sillenite-type Bi12GeO20 | an optimally tuned hybrid with spin-orbit coupling | calculated band-gap energy 3.54 eV [experiment: band gap 3.25 eV (photoconductivity)]